First-principles data

Ca3N2 (Pbcn) was studied in r²SCAN, where its average Bader charge of Ca equals 1.37 e and its average Bader charge of N equals -2.06 e.

titanium(III) phosphate (Pnma, orthorhombic) was studied in r²SCAN+U, where its average Bader charge of Ti equals 2.14 e, its average Bader charge of P equals 3.88 e and its average Bader charge of O equals -1.51 e.

Ti$_3$FePd$_2$Al$_3$ (P-62m, hexagonal) was studied in r²SCAN, where its average Bader charge of Ti equals 1.17 e, its average Bader charge of Fe equals -1.97 e, its average Bader charge of Pd equals -1.98 e and its average Bader charge of Al equals 0.81 e.

HgBrF$_5$ (C2/c, monoclinic) was studied in r²SCAN+rVV10, where its average Bader charge of Hg equals 1.41 e, its average Bader charge of Br equals 1.53 e and its average Bader charge of F equals -0.59 e.

niobium arsenide (Cmcm, orthorhombic) was studied in r²SCAN, where its average Bader charge of Nb equals 1.03 e and its average Bader charge of As equals -1.03 e.

Na$_2$CrIr$_2$S$_6$ (C2/m, monoclinic) was studied in r²SCAN, where its average Bader charge of Na equals 0.86 e, its average Bader charge of Cr equals 1.39 e, its average Bader charge of Ir equals 0.66 e and its average Bader charge of S equals -0.74 e.

KZnB₃O₆ (P1̄) was studied in r²SCAN, where its average Bader charge of K equals 0.88 e, its average Bader charge of Zn equals 1.38 e, its average Bader charge of B equals 2.42 e and its average Bader charge of O equals -1.59 e.

Within r²SCAN+rVV10, Cu7As (Pmmn) is found to have an average Bader charge of Cu of 0.02 e and an average Bader charge of As of -0.16 e.

Within r²SCAN, Y2Ru3PtSi4 (P-4m2) is found to have an average Bader charge of Y of 1.79 e, an average Bader charge of Ru of -1.07 e, an average Bader charge of Pt of -1.65 e and an average Bader charge of Si of 0.32 e.

HfRh$_3$B (Pm-3m, cubic) was studied in r²SCAN, where its average Bader charge of Hf equals 1.90 e, its average Bader charge of Rh equals -0.64 e and its average Bader charge of B equals 0.04 e.

Within r²SCAN, WNi$_6$Pt$_2$ (P-1, triclinic) is found to have an average Bader charge of W of 1.04 e, an average Bader charge of Ni of 0.05 e and an average Bader charge of Pt of -0.66 e.

Within r²SCAN+U, MnTi2NbO8 (Cmmm) is found to have an average Bader charge of Mn of 1.90 e, an average Bader charge of Ti of 2.40 e, an average Bader charge of Nb of 2.91 e and an average Bader charge of O of -1.20 e.

Within r²SCAN, CaLa$_3$Cu$_4$ (P4/mmm, tetragonal) is found to have an average Bader charge of Ca of 1.30 e, an average Bader charge of La of 1.19 e and an average Bader charge of Cu of -1.22 e.

Within r²SCAN+rVV10, tantalum pentafluoride (Pnma, orthorhombic) is found to have an average Bader charge of Ta of 3.27 e and an average Bader charge of F of -0.65 e.

Within r²SCAN, ZrRh2 (Pnma) is found to have an average Bader charge of Zr of 1.70 e and an average Bader charge of Rh of -0.85 e.

Within r²SCAN, jarlite-type Na$_2$Sr$_7$Al$_6$F$_{34}$ is found to have an average Bader charge of Na of 0.90 e, an average Bader charge of Sr of 1.76 e, an average Bader charge of Al of 2.64 e and an average Bader charge of F of -0.88 e.